Computed values

crystal	symmetry	case	theory	remark	result
CuClI	P-1	(100) surface, 12.0 Å film	DFT-HSE06	-	work function 6.6 eV
trigonal ordered MgSe0.5Te0.5 (11-20)	P3m1	6.6 Å film	DFT-HSE06	-	calculated smallest direct gap 3.458 eV
tetragonal YTiGe (100)	I4/mmm	4.0 Å film	HSE12	-	magnetic moment 0.7 μB per atom
HfZrS2Se2	Pm	-	GLLB-SC	-	calculated band gap 1.5 eV
tetragonal WCo8	I4/mmm	Zn on the Co site (Zn_{Co}) (next to 10 Co and 2 W), 1 in 24	PBEsol+DMFT	-	largest lasting moment of a d shell in the paramagnet 0.596 μB; largest instantaneous moment of a d shell 1.573 μB
Ta2WMoP4	P-6m2	Nb substituting for Ta, 1 in 8	OFR2	-	density of states within about 0.4 eV of the Fermi level 0.428 states/eV per atom
Mo2GaC MAX phase	P63/mmc	F on the C site (F_{C}), 1 in 8	PET-MAD-S 1.6 (machine-learned potential)	-	substitution energy 0.0 eV
alpha-silver gallium oxide	-	Ru on the Ga site (Ru_{Ga}), 1 in 7	DFT-HSE06	doubtful: it includes the strain energy of another functional's geometry	substitution energy 2.4 eV
tetragonal Mg2Ir5AlB2	P4/mbm	neutral C interstitial (C_{i}), 40-atom cell	DFT (LDA)	-	density of states within about 0.4 eV of the Fermi level 0.234 states/eV per atom
monoclinic ordered In1.5Ga0.5NAs (010)	Cm	3.8 Å film	HISS	-	calculated smallest direct gap 2.914 eV
PtNb2Se6	C2/m	neutral Se vacancy (site 3 of 3), 27-atom cell	rVV10	-	density of states within about 0.4 eV of the Fermi level 0.342 states/eV per atom
Fe5Ir	Cmmm	-	DFT-PBEsol	-	longitudinal speed of sound in a polycrystal 5.495 km/s; transverse speed of sound in a polycrystal 2.942 km/s; elastic Debye temperature 430.2 K
TlSnBr3	R3c	Hg substituting for Tl, 1 in 6	DFT (LDA)	-	calculated widest gap near the Fermi level 0.843 eV; calculated gap between filled and empty levels 0.000 eV
tetragonal LaSc5Zn4	P4/mmm	-	vdW-DF3-opt2	-	density of states within about 0.2 eV of the Fermi level 1.086 states/eV per atom
cubic RuRhAlSi	F-43m	neutral Al on the Si site (Al_{Si}), 32-atom cell	DFT-r2SCAN	-	mean outward shift of the defect site's first shell of neighbours 0.038 Å; largest shift of a host atom 0.048 Å
triclinic Hg6Zn3TeS5Se3	P1	close pair	DFT-HSE06	doubtful: the reference from which the result counts may be unsound	interaction energy of the pair (negative for attraction) -0.127 eV
hexagonal CoNiCu2	P-6m2	-	DFT-HSE06	-	density of states within about 0.4 eV of the Fermi level 0.263 states/eV per atom; spin polarisation near the Fermi level -13.82 %; largest spin moment on one atom 2.104 μB
rhombohedral K3MoO3F3	R3	-	DFT-PBEsol	-	formation energy -2.5 eV per atom
rhombohedral Au2CuZn4	R-3m	neutral Zn monovacancy (V_{Zn}) (13-fold site), 28-atom cell	DFT-HSE06	-	density of states within about 0.4 eV of the Fermi level 0.231 states/eV per atom
orthorhombic Au2Sn2Sb	Cmc21	Pb on the Sn site (Pb_{Sn}) (next to 3 Au and 1 Sb), 1 in 12	DFT (LDA)	doubtful: it includes the strain energy of another functional's geometry	substitution energy 0.2 eV
tetragonal MnCo4Ni4	I4/mmm	-	MEAM (force field)	-	elastic constant C44 94.76 GPa; Poisson's ratio (Hill average) 0.322; longitudinal speed of sound in a polycrystal 5.875 km/s; transverse speed of sound in a polycrystal 3.014 km/s; elastic Debye temperature 449.9 K
La3Al2O7	I4/mmm	Pb substituting for Al, 1 in 8	DFT-HSE06	-	substitution energy 7.3 eV
dolomite-type CaCoC2O6	-	neutral Ca on the Co site (Ca_{Co}), 40-atom cell	PBEsol+U	-	net spin moment of the cell 9 μB; largest spin moment on one atom 2.735 μB
rhombohedral BaPd2Au (10-10)	R-3m	8.0 Å film	DFT-PBEsol	-	work function 3.8 eV
monoclinic Sr2RuTlO6	C2/m	-	HISS	not the ground state	calculated widest gap near the Fermi level 2.563 eV; calculated gap between filled and empty levels 2.563 eV; largest spin moment on one atom 1.956 μB
trigonal TaCrN (10-10)	P31m	17.5 Å film	DFT-PBEsol	doubtful: a missing or small moment may come from starting with too little spin, or none	surface energy 2.8 J/m²
ordered W0.5Mo0.5Pt2	-	(110)-cut slab, about 8 Å thick, with Fe for the outermost Mo	DFT-PBEsol	-	spin polarisation near the Fermi level -1.37 %; largest spin moment on one atom 2.955 μB
Cd3In	P4/mmm	Zn substituting for In, under +0.8% of biaxial strain in the (001) plane, 25% Zn	DFT-HSE06	doubtful	density of states within about 0.4 eV of the Fermi level 0.318 states/eV per atom
orthorhombic Pt2Al	Pnma	-	EAM (force field)	doubtful: it relaxed to a cell whose proportions differ from the given one's by over 8%	volume 15 Å³ per atom
orthorhombic ordered Mg0.5Zn0.5Te	Pna21	-	vdW-DF3-opt2	doubtful: it includes the strain energy of another functional's geometry	formation energy -0.6 eV per atom
tetragonal MgTi (101)	P4/nmm	16.4 Å film	DFT (LDA)	-	work function 3.7 eV
tetragonal Pt4Cu3 (100)	I4/mmm	4.1 Å film	DFT-HSE06	-	density of states within about 0.2 eV of the Fermi level 0.622 states/eV per atom